DFT results

We ran ωB97M-V/C-PCM//B3LYP-D4 on the aqueous cleavage of the In-As bond of In(OH)2(H2O)-AsH2 (a cluster model of InAs) by HF (2 further explicit waters, etchant at 1 mol/L, a path on which the metal first binds the new group) (remark: this method missed its lab check; includes the metal's uptake of water; the metal may hold too few waters) and found that its Gibbs energy of the product complex relative to the separated reactants (25 °C) is 15.9 kJ/mol.
We ran r2SCAN-D4/SMD//B3LYP-D4 on the Si-Si bond oxidation of SiF3-SiF3 (silicon cluster model) by HO2⁻ in aqueous solution (3 further explicit waters, etchant at 1 mol/L, multistep oxidation) (remark: this method missed its lab check) and found that its Gibbs energy of the product complex relative to the separated reactants (25 °C) is -667.6 kJ/mol.
We ran ωB97M-V/SMD//B3LYP-D4 on the aqueous cleavage of the In-O bond of In(OH)2(H2O)-OIn(OH)2(H2O) (a cluster model of In2O3) by oxalic acid (3 further explicit waters, etchant at 1 mol/L, a path on which the metal first binds the new group) (remark: this method missed its lab check; includes the metal's uptake of water; the metal may hold too few waters; forms with a further bridge, which can be much lower, were left out) and found that its Gibbs energy of the product complex relative to the separated reactants (25 °C) is -116.6 kJ/mol.
We ran LC-ωPBE-D3(BJ)/SMD//B3LYP-D4 on the attack of aqueous F⁻, accompanied by NH4⁺, on SiCN (modeled by the Si(CH2SiH3)(OH)2-NHSiH3 cluster) with rupture of the Si–N bond (3 further explicit waters, etchant at 1 mol/L, its parts already together, associative path) (remark: this method missed its lab check) and found that its Gibbs energy of the product complex relative to the separated reactants (25 °C) is -0.5 kJ/mol.
When the cleavage of the Ge–Ge bond in Ge(OH)F2-GeH3 (Ge cluster model) by F⁻ in aqueous solution (3 further explicit waters, etchant at 1 mol/L, associative path) is calculated with PBE0-D3(BJ)/SMD//B3LYP-D4 (remark: this method missed its lab check), the Gibbs energy of the product complex relative to the separated reactants (25 °C) is 7.7 kJ/mol.
We ran r2SCAN-D4/SMD//B3LYP-D4 on the aqueous cleavage of the Si-Ge bond of Si(GeH3)(OH)2-GeH3 (a cluster model of SiGe) by HF2⁻ (2 further explicit waters, etchant at 1 mol/L, associative path) (remark: this method missed its lab check) and found that its Gibbs energy of the product complex relative to the separated reactants (25 °C) is -93.8 kJ/mol.
When the aqueous cleavage of the Si-Si bond of Si(SiH3)F2-SiH3 (a cluster model of silicon) by F⁻ (2 further explicit waters, etchant at 1 mol/L, associative path) is calculated with r2SCAN-D4/SMD//B3LYP-D4 (remark: this method missed its lab check), the Gibbs energy of the product complex relative to the separated reactants (25 °C) is -135.4 kJ/mol.
When Si nitride Si-N bond cleavage by HF2⁻ (Si(OH)3-NHSiH3 cluster, aqueous phase) (no further explicit waters, etchant at 1 mol/L, associative path) is calculated with r2SCAN-D4/SMD//B3LYP-D4 (remark: this method missed its lab check; with so few waters the separated reactants lie too high, so the etchant seems too reactive), the Gibbs energy of the product complex relative to the separated reactants (25 °C) is -50.9 kJ/mol.